Calculated properties

HSE run on Si2ON2 in Cmc21 finished: calculated electronic band gap = 6.68 eV
HSE run on In8Ru(PF6)7F6 in P-1 finished: calculated electronic band gap = 1.39 eV
vdW-DF3-opt2 run on KSbCl4 in P2/c finished: calculated electronic band gap = 3.21 eV
HSE run on ZrGa15Bi8P8 in C2 finished: calculated electronic band gap = 0.29 eV